Calculated properties

With PBE0-D3(BJ)/SMD//B3LYP-D4, we obtain for the Si(OH)2F-NHSiH3 + HF reaction in water (Si–N bond breaking, silicon nitride cluster model) (3 additional explicit H₂O, etchant at 1 mol L⁻¹, associative reaction path) (remark: this method missed its lab check) a Gibbs energy of the product complex relative to the separated reactants (25 °C) of -32.9 kJ/mol.
With r²SCAN+rVV10, we obtain for wurtzite AlN alloyed with Ca and Hf at 16.7% and 16.7% of the cation sites, respectively ((0001) film, equibiaxial strain +1%, one SQS realization, cell contents Al32Ca8Hf8N48) a density of 4.650 g/cm³, an effective polar phonon frequency (perpendicular to c) of 555 cm-1 and an effective polar phonon frequency (along c) of 463 cm-1.
With r²SCAN, we obtain for B trapped at a vacancy in Ir in Fm-3m (B next to 5 Ir) (remark: rough, from a coarse k-mesh) a relaxation volume of 0.6 Å³.
With scalar-relativistic MP2, we obtain for an isolated system of one neutral calcium atom and one neutral ruthenium atom (ΔE = E_pair − ΣE_atom, lowest electronic state identified) (remark: not checked against measurements; far from CCSD(T), as second order isn't enough) an interaction energy (1.4 Å apart) of 12.12 eV, an interaction energy (1.5 Å apart) of 5.622 eV, an interaction energy (1.6 Å apart) of 1.827 eV and an interaction energy (1.8 Å apart) of -0.712 eV.
With ωB97M-V//ωB97X-D3(BJ), we obtain for the gas-phase dissociation PH⁻ → P + H⁻ (remark: not checked against measurements) a dissociation energy at 0 K of 3.36 eV.
Calculations on Cu replacing Ti (CuTi) in TiAlN2 in I4_1/amd (ordered phase of the alloy) with RPBE on r²SCAN geometries (remark: not checked against measurements) yield a solution energy (against bulk Cu and bulk Ti) of 4.06 eV.
With scalar-relativistic CCSD(T), we obtain for an isolated pair of neutral Be and Pb atoms (lowest electronic state found, relative to the separate atoms) (remark: not checked against measurements; lacks spin-orbit coupling, which matters here; less sure, as one determinant describes the pair poorly) an interaction energy (2.2 Å apart) of -0.677 eV.
Calculations on Cr-doped monoclinic ZrO2 (P21/c) with Cr on 6.25% of cation sites and charge-compensating vacancies on 1.56% of O sites (no applied stress, one SQS realization with cell contents Zr30Cr2O63) with HSE06 (remark: not checked against measurements) yield a shortest edge of the pseudocubic cell of 5.142 Å, a middle edge of the pseudocubic cell of 5.166 Å and a longest edge of the pseudocubic cell of 5.327 Å.
With optB88-vdW//rev-vdW-DF2, we obtain for the reaction B2* → 2 B* on Al-terminated θ-CuAl2(001) (remark: not checked against measurements) a reaction energy (each species adsorbed separately) of 0.17 eV.
Calculations on the gas-phase abstraction Ni(acac)2 + H → Ni(CH3C(O)CHC(CH2)O)(acac) + H2 (acac: acetylacetonate) with PW6B95-D3(BJ)//ωB97X-D3(BJ) (remark: the same calculation in ωB97M-V missed its lab check on transition metals' reaction enthalpies; a ground state's spin is unsure) yield a reaction enthalpy at 298 K of -45.0 kJ/mol.
With r²SCAN-D4//ωB97X-D3(BJ), we obtain for In(O2CH)3(g) dissociating to In(O2CH)2(g) and O2CH(g) (remark: not checked against measurements) a bond dissociation energy at 0 K of 3.84 eV.
Calculations on the Σ89 (994)[1-10] symmetric tilt grain boundary in bcc Mo with r²SCAN (remark: not checked against measurements) yield a work of separation of 4.24 J/m².